## Li3CuO2 (P4_2/mcm)
HSE results
calculated energy gap: 3.13 eV